DFT results

Formula, Space group, Case, Functional, Result
monoclinic Sr2Ag2Ge (100), C2/c, 9.8-Å-thick slab, r2SCAN meta-GGA, average distance from each atom to its closest neighbor 2.914 Å; separation of the film's two opposite outermost atomic planes 8.121 Å; shortest interatomic distance 2.710 Å
monoclinic LiCrGe2O6 (001), C2/c, 5.1-Å-thick slab, HSE06 hybrid DFT, average distance from each atom to its closest neighbor 1.750 Å; separation of the film's two opposite outermost atomic planes 4.630 Å; shortest interatomic distance 1.678 Å
BaCa6, R-3, "(10-10) surface, 4.7 Å film", DFT (PBEsol), average distance from each atom to its closest neighbor 3.649 Å; separation of the film's two opposite outermost atomic planes 2.869 Å; shortest interatomic distance 3.569 Å
triclinic In2Te3 (indium sesquitelluride), P1, "ultrathin sheet, 2-layer slab", rVV10, average distance from each atom to its closest neighbor 2.865 Å; thickness excluding van der Waals radii 17.58 Å; average layer-to-layer distance 10.29 Å
tetragonal LaZnSi (110), I4_1md, 6.0-Å-thick slab, r2SCAN meta-GGA, average distance from each atom to its closest neighbor 2.597 Å; separation of the film's two opposite outermost atomic planes 4.406 Å; shortest interatomic distance 2.324 Å
RbNaMgO2, C2/c, "(001) surface, 4.6 Å film", HSE06 hybrid DFT, average distance from each atom to its closest neighbor 2.093 Å; separation of the film's two opposite outermost atomic planes 4.389 Å; shortest interatomic distance 1.840 Å
trigonal NiTeS, P3m1, "ultrathin sheet, 1-layer", r²SCAN+D3(BJ), average distance from each atom to its closest neighbor 2.373 Å; thickness excluding van der Waals radii 2.590 Å; cell length a 3.504 Å
rhombohedral Rh4Ni (10-11), R-3m, 9.2-Å-thick slab, DFT (PBEsol), average distance from each atom to its closest neighbor 2.537 Å; separation of the film's two opposite outermost atomic planes 8.292 Å; shortest interatomic distance 2.481 Å
tetragonal SrRhGa3 (100), I4mm, 8.7-Å-thick slab, r2SCAN meta-GGA, average distance from each atom to its closest neighbor 2.604 Å; separation of the film's two opposite outermost atomic planes 7.371 Å; shortest interatomic distance 2.375 Å
Ag4Cu3Al, R3m, "(11-20) surface, 7.0 Å film", r2SCAN meta-GGA, average distance from each atom to its closest neighbor 2.570 Å; separation of the film's two opposite outermost atomic planes 5.825 Å; shortest interatomic distance 2.380 Å
V6Mo, C2/m, "(100) surface, 17.8 Å film", r2SCAN meta-GGA, average distance from each atom to its closest neighbor 2.504 Å; separation of the film's two opposite outermost atomic planes 16.50 Å; shortest interatomic distance 2.273 Å
orthorhombic FeCoNi (001), Pnma, 3.7-Å-thick slab, DFT (PBEsol), average distance from each atom to its closest neighbor 2.316 Å; separation of the film's two opposite outermost atomic planes 2.462 Å; shortest interatomic distance 2.283 Å